formula & case & functional & remark & result \\
\hline
amorphous SiO2 with 4.1 OH per nm² & reaction O-H* + Mo(PhEt)2 → O-Mo(PhEt)(PhEt·H)* (Mo(PhEt)2 = bis(ethylbenzene)molybdenum) at a full inhibitor layer of trimethoxy(propyl)silane (bound by Si(nPr)(OMe)3 + H* → SiC5H13O2* + CH4O; 2.8 per nm²), 1.45 nm² cell & r²SCAN+rVV10 & not checked against measurements; an unconfirmed saddle; one patch of a glass that a learned potential made; the slab has a lower form & apparent barrier (transition state vs. separated reactants) 3.35 eV; activation barrier from the adsorbed state 4.07 eV; ΔE$_{TS}$ = E$_{TS}$(with inhibitor) − E$_{TS}$(without inhibitor), best site on each surface 3.45 eV \\
amorphous Si$_{3}$N$_{4}$ with 4.3×10¹⁴ cm⁻² NH$_{2}$ and 4.3×10¹⁴ cm⁻² NH & reaction Mo(CO)6 → Mo(CO)5* + CO at a full inhibitor layer of CF3COOH (bound by CF3COOH + NH2* → C2O2F3* + NH3; 3.4 per nm²), in-plane cell area 1.16 nm² & optB88-vdW//r²SCAN+rVV10 & not checked against measurements; from a constrained structure, not a true saddle; its edge-sharing tetrahedra may be unusually reactive; one patch of a glass that a learned potential made; the slab has a lower form & apparent barrier (transition state vs. separated reactants) 1.11 eV; activation barrier from the adsorbed state 1.90 eV; ΔE$_{TS}$ = E$_{TS}$(with inhibitor) − E$_{TS}$(without inhibitor), best site on each surface 0.68 eV \\
bare W(110) & reaction [C5H7O2]* + Mo(NtBu)2(NMe2)2 → NMe2* + [C5H7O2]Mo(NtBu)2(NMe2)* (Mo(NtBu)2(NMe2)2 = bis(tert-butylimido)bis(dimethylamido)molybdenum) at a full inhibitor layer of acetylacetone (enol) (bound by Hacac → C5H7O2* + ½ H2; 2.7 per nm²), less one molecule per cell,, 1.48 nm² cell & r²SCAN+rVV10 & not checked against measurements; from a constrained structure, not a true saddle & apparent barrier (transition state vs. separated reactants) 1.42 eV; activation barrier from the adsorbed state 2.29 eV \\
clean (0001) facet of Ru & reaction C4H7O* + H2O → butanal + OH* at a full inhibitor layer of butanal (bound by butanal → C4H7O* + ½ H2; 3.8 per nm²), in-plane cell area 1.57 nm² & r²SCAN+rVV10 & this method missed its lab check on layers' densities and losses & apparent barrier (transition state vs. separated reactants) 0.02 eV; reaction energy from the separated reactants to the adsorbed products -0.19 eV; reaction energy from the separated reactants to the separated products 0.67 eV; ΔE$_{des}$ (gaseous product) 0.86 eV \\